Computed values

[r²SCAN] In dangling bond (backed by two P and one O) with Ge in place of the In near the interface of Al2O3 on In-terminated InP(001), InP side, 0.4 Å from interface 1, i.e. the upper (001) face of InP with cation termination meeting Al2O3 (remark: one site in one model; shallow levels aren't counted): stable charge across the gap of InP = 0.00 e